Calculated properties

When monoclinic Sn2Ge2Se3Te in Pm ([010] axis strained uniaxially by +1.5%) is calculated with HSE06 hybrid DFT, the computed band-gap energy is 0.91 eV.